Calculated properties

Calculations on the 121Sb Mössbauer parameters of La3SnSb in #65 with r2SCAN+rVV10 yield a Sb Mössbauer isomer shift with respect to InSb of 1.18 mm/s, a signed quadrupole coupling constant (QCC) of Sb of 2.66 mm/s, a zz component of the Sb electric-field-gradient tensor in its principal axis system of -6.07 ×10²¹ V/m² and an electric field gradient asymmetry η at the antimony nucleus of 0.12. Calculations on the 121Sb Mössbauer parameters of La2Pd6Sb in #12 with DFT-r2SCAN yield a Sb Mössbauer isomer shift with respect to InSb of 2.30 mm/s, a signed quadrupole coupling constant (QCC) of Sb of -1.44 mm/s, a zz component of the Sb electric-field-gradient tensor in its principal axis system of 3.29 ×10²¹ V/m² and an electric field gradient asymmetry η at the antimony nucleus of 0.22. Calculations on the 121Sb Mössbauer parameters of Ti3Ni4Bi2Sb2 in #121 with DFT-r2SCAN yield a Sb Mössbauer isomer shift with respect to InSb of 2.37 mm/s, a signed quadrupole coupling constant (QCC) of Sb of 2.58 mm/s, a zz component of the Sb electric-field-gradient tensor in its principal axis system of -5.88 ×10²¹ V/m² and an electric field gradient asymmetry η at the antimony nucleus of 0.69. Calculations on the 121Sb Mössbauer parameters of IrInSb in #216 with DFT-r2SCAN yield a Sb Mössbauer isomer shift with respect to InSb of 0.39 mm/s and a signed quadrupole coupling constant (QCC) of Sb of 0.00 mm/s. With DFT-r2SCAN, we obtain for the 121Sb Mössbauer parameters of Sc6Ge2SbSe3 in #12 a Sb Mössbauer isomer shift with respect to InSb of 1.41 mm/s, a signed quadrupole coupling constant (QCC) of Sb of -0.35 mm/s, a zz component of the Sb electric-field-gradient tensor in its principal axis system of 0.80 ×10²¹ V/m² and an electric field gradient asymmetry η at the antimony nucleus of 0.41. With DFT-r2SCAN, we obtain for the 121Sb Mössbauer parameters of ordered TiSb0.5P0.5 in #194 a Sb Mössbauer isomer shift with respect to InSb of 0.92 mm/s, a signed quadrupole coupling constant (QCC) of Sb of 4.03 mm/s, a zz component of the Sb electric-field-gradient tensor in its principal axis system of -9.18 ×10²¹ V/m² and an electric field gradient asymmetry η at the antimony nucleus of 0.00. Calculations on the 121Sb Mössbauer parameters of ordered LaNiSb0.5P0.5 in #187 with DFT-r2SCAN yield a Sb Mössbauer isomer shift with respect to InSb of 2.23 mm/s, a signed quadrupole coupling constant (QCC) of Sb of -0.47 mm/s, a zz component of the Sb electric-field-gradient tensor in its principal axis system of 1.06 ×10²¹ V/m² and an electric field gradient asymmetry η at the antimony nucleus of 0.00. With DFT-r2SCAN, we obtain for the 121Sb Mössbauer parameters of Au2SbSe in #166 a Sb Mössbauer isomer shift with respect to InSb of -1.88 mm/s, a signed quadrupole coupling constant (QCC) of Sb of 2.75 mm/s, a zz component of the Sb electric-field-gradient tensor in its principal axis system of -6.28 ×10²¹ V/m² and an electric field gradient asymmetry η at the antimony nucleus of 0.00. With DFT-r2SCAN, we obtain for the 121Sb Mössbauer parameters of Cs3LuSb2O6 in #164 a Sb Mössbauer isomer shift with respect to InSb of 0.51 mm/s, a signed quadrupole coupling constant (QCC) of Sb of 12.62 mm/s, a zz component of the Sb electric-field-gradient tensor in its principal axis system of -28.8 ×10²¹ V/m² and an electric field gradient asymmetry η at the antimony nucleus of 0.00. Calculations on the 121Sb Mössbauer parameters of ordered CsYbSb0.5P0.5 in #99 with r2SCAN+rVV10 yield a Sb Mössbauer isomer shift with respect to InSb of 1.41 mm/s, a signed quadrupole coupling constant (QCC) of Sb of -3.07 mm/s, a zz component of the Sb electric-field-gradient tensor in its principal axis system of 7.00 ×10²¹ V/m² and an electric field gradient asymmetry η at the antimony nucleus of 0.00. With DFT-r2SCAN, we obtain for the 121Sb Mössbauer parameters of Ta3Sb(PO4)6 in #146 a Sb Mössbauer isomer shift with respect to InSb of -12.94 mm/s, a signed quadrupole coupling constant (QCC) of Sb of 1.22 mm/s, a zz component of the Sb electric-field-gradient tensor in its principal axis system of -2.78 ×10²¹ V/m² and an electric field gradient asymmetry η at the antimony nucleus of 0.00. With r2SCAN+rVV10, we obtain for the 121Sb Mössbauer parameters of Cs3SbSe3 in #198 a Sb Mössbauer isomer shift with respect to InSb of -2.47 mm/s, a signed quadrupole coupling constant (QCC) of Sb of 10.36 mm/s, a zz component of the Sb electric-field-gradient tensor in its principal axis system of -23.6 ×10²¹ V/m² and an electric field gradient asymmetry η at the antimony nucleus of 0.00.